Calculated properties

According to r²SCAN+SOC, a neutral La interstitial in La2AgBi [P4/mmm] (32-atom cell) has a D(E) averaged from about 0.4 eV below to about 0.4 eV above E_F of 0.871 states/eV per atom. According to HISS, a neutral Pd vacancy in ScPdGa [P-6m2] (36-atom cell) has a D(E) averaged from about 0.4 eV below to about 0.4 eV above E_F of 0.386 states/eV per atom. According to HSE06, Hf substituting for Ti in Ta4Ti [R-3m, no. 166] (on 1 of 7 sublattice sites) has a D(E) averaged from about 0.4 eV below to about 0.4 eV above E_F of 1.155 states/eV per atom. At the HSE06 level, C2InSSc4 [P-6m2, no. 187] shows a D(E) averaged from about 0.4 eV below to about 0.4 eV above E_F of 0.161 states/eV per atom. At the HSE06 level, Cu4Zn3 [C2/m, no. 12] shows a D(E) averaged from about 0.4 eV below to about 0.4 eV above E_F of 0.215 states/eV per atom. According to GGA-PBEsol, MnNi5Se8 [I-4m2, no. 119] has a D(E) averaged from about 0.4 eV below to about 0.4 eV above E_F of 0.620 states/eV per atom, an electron spin polarization in an energy window around E_F of -13.73 % and a highest spin moment of any atom of 1.567 Bohr magnetons. At the AM05 level, a neutral Ir vacancy in IrPt6Pd [P4/mmm] (32-atom cell) shows a D(E) averaged from about 0.4 eV below to about 0.4 eV above E_F of 1.469 states/eV per atom. According to OFR2, Ag5Au4Pd [P4/mmm, no. 123] has a D(E) averaged from about 0.4 eV below to about 0.4 eV above E_F of 0.332 states/eV per atom. At the r²SCAN+rVV10 level, FeLiO3 [Pnna, no. 52] (remark: not the ground state) shows a D(E) averaged from about 0.4 eV below to about 0.4 eV above E_F of 0.080 states/eV per atom, an electron spin polarization in an energy window around E_F of -87.78 % and a highest spin moment of any atom of 2.303 Bohr magnetons. At the GGA-PBEsol level, C4CrMo2W [Pmm2, no. 25] shows a D(E) averaged from about 0.4 eV below to about 0.4 eV above E_F of 0.253 states/eV per atom. According to OFR2, a neutral Sr interstitial in Ba3Pt3Sr [R-3, no. 148] (supercell of 28 atoms) has a D(E) averaged from about 0.4 eV below to about 0.4 eV above E_F of 0.498 states/eV per atom. At the HSE06+D3(BJ) level, Ge substituting for S in 1T-NbS2 (on 1 of 18 sublattice sites) (remark: doubtful: this method may have relaxed the cell to another structure than the given one) shows a D(E) averaged from about 0.4 eV below to about 0.4 eV above E_F of 0.303 states/eV per atom.